DFT results

compound; system; method; remark; initial-state O 1s binding-energy shift (relative to its element's mean in the defect-free film) [eV]; initial-state O 1s binding-energy shift (relative to the same atom without the defect) [eV]
underdense amorphous InGaZnO4 of density 5.24 g/cm³; "O atom (bonded to 1 In, 1 Ga and 1 Zn; 3.29 Å from the defect) at an O vacancy holding one H (charge -1; as H on metal; the missing O was bonded to 1 Ga and 2 Zn; nearest metals Zn at 1.6 Å, Ga at 1.7 Å, Zn at 2.1 Å, Zn at 2.8 Å and Zn at 3.7 Å)"; r²SCAN; "not checked against measurements; a learned potential made the glass; it may ionize in a larger cell; metals trap two of the electrons, and in HSE06 such forms are almost never as stable as charge +1; without the cell's charged background, about 0.2 eV higher per unit of positive charge; with the core hole its sign may differ"; -0.34; -0.36